CuZn2AlSe4 (space group I-42m) by r2SCAN's harmonic phonons → band gap shift due to zero-point motion in a fixed cell, with phonons from r2SCAN -55 meV, vibrational correction to Eg at 300 K and fixed lattice constants from r2SCAN lattice dynamics -104 meV